Computed values

crystal & system & functional & remark & result \\
\hline
bare W(110) & F atom (bonded to Mo; one of 3 alike) of intact adsorbed MoF6, coverage 0.88 per nm² & RPBE ΔSCF on r²SCAN+rVV10 geometries & its lab check passed, but had no case like this; partly dissociated, with a bond stretched by over 18%; at best metastable, as a reacted form is lower & F 1s core-level binding energy (CLBE, Fermi-level reference, aligned to one measured peak) 683.38 eV \\
pristine NiAl (110) facet & Al atom (bonded to 2 C and Cl, and to Ni of the surface) of intact adsorbed AlMe2Cl, adsorption density 1.08 nm⁻² & PBEsol ΔSCF on r²SCAN+rVV10 geometries & its lab check passed, but had no case like this & Al 2p3/2 core-level shift with respect to the substrate line 0.03 eV \\
bare Pnma-NiSi(010) (shortest cell edge along b) & C atom (bonded to H, 2 C and Pt) of intact adsorbed Pt(MeCp)Me3, adsorption density 0.89 nm⁻² & PBEsol ΔSCF on r²SCAN+rVV10 geometries & not checked against measurements; the thin slab distorts; the surface is metastable, as it has a lower form; partly dissociated, with a bond stretched by over 18%; at best metastable, as a reacted form is lower & core-level C 1s binding-energy shift (relative to C bonded to H, 2 C and Pt in gaseous Pt(MeCp)Me3, 1.41, 1.43 and 2.33 Å from its heavy neighbours, after adding the adsorbate-free surface's work function) -1.27 eV \\
PF$_{3}$ adlayer on the Ni-terminated δ-Ni$_{2}$Si(100) surface (lattice parameters b < a < c) & 1.05 nm² of surface per periodic cell & harmonic free energies on RPBE//rev-vdW-DF2 & not checked against measurements; rough, and ignores reactions & equilibrium surface density of the adlayer, 200 °C, 10 Pa PF$_{3}$ 0.0 per nm²; equilibrium surface density of the adlayer, 300 °C, 10 Pa PF$_{3}$ 0.0 per nm²; equilibrium surface density of the adlayer, 400 °C, 10 Pa PF$_{3}$ 0.0 per nm² \\